Computed values

(1 0 0) tetragonal palladium(II) fluoride surface, 12.0 Å film by DFT-LDA → electronic density of states near the Fermi level (within about 0.2 eV) 0.743 states/eV per atom
(10-10) ScCuSi surface in P-62m, 21.9 Å film by PW91 → electronic density of states near the Fermi level (within about 0.2 eV) 0.241 states/eV per atom
fcc Ir in Fm-3m, (001) surface, 5.8 Å film by WC → electronic density of states near the Fermi level (within about 0.2 eV) 1.179 states/eV per atom
(3 1 1) fluorite-type lanthanum dihydride surface in Fm-3m, 10.1 Å film by r²SCAN+D4 → electronic density of states near the Fermi level (within about 0.2 eV) 0.350 states/eV per atom
(0001) WRu3 surface in P6_3/mmc, 8.6 Å film by WC → electronic density of states near the Fermi level (within about 0.2 eV) 1.022 states/eV per atom
(11-20) NbVCO surface in R3m, 4.6 Å film by DFT (PBEsol) → electronic density of states near the Fermi level (within about 0.2 eV) 0.624 states/eV per atom
(0 1 0) Pt2SSe2Te surface in Cm, 7.6 Å film by DFT (PBE) → electronic density of states near the Fermi level (within about 0.2 eV) 0.563 states/eV per atom
(0 0 1) MoOSe surface in P2_13, 5.6 Å film by DFT (PBE) (remark: doubtful: the cells may differ in a second way, such as a distortion that only some of them made, so their differences needn't come from the stated change) → electronic density of states near the Fermi level (within about 0.2 eV) 0.510 states/eV per atom